DFT results

Compound, Space group, Case, Functional, Remark, Result
(101) surface of α-cristobalite SiO2 with a single-silanol density of 4.9 nm⁻², -, "surface O atom (bonded to H and Si, and to Zr of the adsorbate; level with the adsorbate-free surface's top heavy atom) beside the adsorbed product of the step O-Zr(NEtMe)3* + O3 → O-Zr(NEtMe)2(NMeCHMe-OOOH)* (earlier: Zr(NEtMe)4 binds at O-H and loses NEtMe as HNEtMe), θ = 0.61 nm⁻²", PBEsol ΔSCF on r2SCAN+rVV10 geometries, "its lab check passed, but had no case like this; the product may have lower forms", "core-level O 1s binding energy (from the vacuum level of the adsorbate-free surface, calibrated to one measured line) 538.74 eV; core-level O 1s binding-energy shift (relative to the substrate's own line) 0.80 eV"
monoclinic hafnium oxide, No. 14, "Rh_Hf, charge +2, spin 3/2, about C1 symmetry, nucleus: O with 1 Rh at 1.85 Å and 2 Hf at 2.25 to 2.45 Å, 1.85 Å from the atom with the most spin", HSE06 hybrid DFT, "a lower, rearranged state exists", net p spin on the atom (in its PAW sphere) 0.398 electrons